1. Fe4Ni5 (space group I4/mmm), (109) surface: r2SCAN surface energy per unit area 2.32 J/m^2
2. (211) cubic La<sub>3</sub>GdO surface (space group Pm-3m): r2SCAN surface energy per unit area 0.89 J/m^2
3. (201) monoclinic Fe<sub>8</sub>Co<sub>2</sub>Cu surface (space group C2/m): r2SCAN surface energy per unit area 2.48 J/m^2
4. (210) spinel ZnIn<sub>2</sub>O<sub>4</sub> surface (space group Fd-3m): r2SCAN surface energy per unit area 1.34 J/m^2
5. (201) tetragonal Nb<sub>4</sub>CoSi surface (space group P4/mcc), spin-paired calculation: r2SCAN surface energy per unit area 2.71 J/m^2
6. Fe5Ga2Si (space group C2/m), (010) surface: r2SCAN surface energy per unit area 1.66 J/m^2
7. (112) tetragonal Os<sub>2</sub>Si<sub>3</sub> surface (space group P-4c2): r2SCAN surface energy per unit area 2.26 J/m^2
8. (103) tetragonal Ti<sub>2</sub>Ni surface (space group I4/mmm), spin-paired calculation: r2SCAN surface energy per unit area 2.00 J/m^2
9. (110) orthorhombic BaIr<sub>2</sub>In<sub>3</sub> surface (space group Cmcm): r2SCAN+rVV10 surface energy per unit area 1.05 J/m^2
10. (01-13) trigonal Hf<sub>2</sub>CoCuSn<sub>2</sub> surface (space group P3m1), spin-paired calculation: r2SCAN surface energy per unit area 1.76 J/m^2
11. (21-30) wurtzite CdTe surface (space group P6<sub>3</sub>mc): r2SCAN+rVV10 surface energy per unit area 0.34 J/m^2
12. Ta2ReOs (space group Fm-3m), (111) surface: r2SCAN surface energy per unit area 3.31 J/m^2
13. Cu2ZrSn (space group P63/mmc), (11-21) surface: r2SCAN surface energy per unit area 1.56 J/m^2
14. (110) orthorhombic LiMgSbO<sub>4</sub> surface (space group Imma): r2SCAN+rVV10 (remark: may be polar) surface energy per unit area 1.44 J/m^2
15. (10-12) hexagonal Ti<sub>2</sub>Al surface (space group P6<sub>3</sub>/mmc): r2SCAN surface energy per unit area 2.07 J/m^2
16. (110) orthorhombic P<sub>4</sub>Se<sub>5</sub> surface (space group Pna2<sub>1</sub>): r2SCAN+D4 surface energy per unit area 0.08 J/m^2
17. A15 Ti3Ir (space group Pm-3n), (211) surface: r2SCAN surface energy per unit area 2.08 J/m^2
18. (211) chalcopyrite ZnGeP<sub>2</sub> surface (space group I-42d): r2SCAN+rVV10 surface energy per unit area 1.12 J/m^2
19. (101) monoclinic Cu<sub>2</sub>Al<sub>2</sub>Te<sub>3</sub>S surface (space group C2): r2SCAN surface energy per unit area 0.42 J/m^2
20. (101) spinel AlV<sub>2</sub>O<sub>4</sub> surface (space group Fd-3m): r2SCAN surface energy per unit area 2.22 J/m^2
21. (110) orthorhombic Sc<sub>6</sub>Co<sub>2</sub>Ge surface (space group Immm), spin-paired calculation: r2SCAN (remark: perhaps lowered by a distortion) surface energy per unit area 1.37 J/m^2
22. (100) B2 TiAl surface: r2SCAN surface energy per unit area 1.93 J/m^2
23. (001) orthorhombic CaY<sub>2</sub>O<sub>4</sub> surface (space group Pnma): r2SCAN surface energy per unit area 0.92 J/m^2
24. (123) orthorhombic V<sub>6</sub>Mo<sub>5</sub>Al surface (space group Immm): r2SCAN surface energy per unit area 2.75 J/m^2